First-principles data

At the r2SCAN level, orthorhombic FeCo₃ (space group Immm) shows a max. atomic moment of 3.00 μB, a μ_0M_s of 2.24 T, an abs(P(EF)) of 62 % and an energy of the lowest non-ferromagnetic order relative to the ferromagnetic state of 155 meV per magnetic atom. Experimentally, CuGa2O4 (amorphous) has an optical gap of 3.59 eV (film, as-deposited by RF sputtering, not crystallized, Tauc plot). At the r2SCAN+DMFT at 600 K, paramagnetic level, CuGa2O4 (space group I41/amd) (double counting: following, bands: r2scan, kelvin: 600) shows a DMFT band gap in the paramagnetic phase of 3.8 eV, a largest persistent on-site moment along one axis in the paramagnetic DMFT solution of 0.90 μB and a max. local √⟨m_z²⟩ (DMFT) of 0.97 μB. According to r2SCAN, cubic Co₂₀Ni₃B₆ (space group Fm3̄m) has a density of 8.45 g/cm^3, a decomposition energy (negative if stable) of 64 meV atom⁻¹, a cohesive energy of 5.09 eV per atom and an electronic DOS g(EF) of 0.83 per eV per atom. According to r2SCAN, Ni9Pt (space group P4/mmm) has an elastic shear modulus of 102 GPa and an E-modulus of 266 GPa. At the r2SCAN level, tetragonal YCoC (space group P4₂/mmc) shows a density of 5.79 g/cm^3, a decomposition energy (negative if stable) of -42 meV atom⁻¹, a cohesive energy of 5.86 eV per atom and an electronic DOS g(EF) of 0.33 per eV per atom. According to r2SCAN, hexagonal Ga₅Ge₃ (space group P6/mmm) has a V/N of 18.4 Å³/atom. According to r2SCAN, orthorhombic Fe₂₄AsSe₃S₂₀ (space group Cmm2) has a formation energy per atom of -0.50 eV per atom. At the r2SCAN+rVV10 level, NiCu2GeP4 (space group P1) shows a formation energy per atom of -0.19 eV per atom. At the anisotropic Eliashberg theory in r2SCAN level, La3Rh4Zn4 (space group Immm) shows a Tc within anisotropic Migdal-Eliashberg theory at the r2SCAN level of 1.4 K. At the r2SCAN+U level, triclinic YNiCoO₄ (space group P1̄) shows a max. atomic moment of 1.63 μB, a μ_0M_s of 0.00 T and an energy of the lowest non-ferromagnetic order relative to the ferromagnetic state of -18 meV per magnetic atom. At the r2SCAN level, CaAl5P3 (space group Pm) shows a V/N of 19.8 Å³/atom. According to r2SCAN, tetragonal SrCrTiO₆ (space group I4/mmm) (remark: the magnetic order is undecided) has a net magnetization of 0.00 Bohr magnetons per atom. At the r2SCAN+rVV10 level, NbCo2CdP3 (space group Pm) (remark: the magnetic order is undecided) shows a net magnetization of 0.05 Bohr magnetons per atom. According to HSE06+D3, Ti8OsCu2Te (space group Pmmm) has a calculated Eg of 0.00 eV. At the r2SCAN level, triclinic Sc₃Sn₄B (space group P1̄) shows a V/N of 20.8 Å³/atom. At the r2SCAN level, CuV2Se4 (space group Fd-3m) shows a net magnetization of 0.45 Bohr magnetons per atom.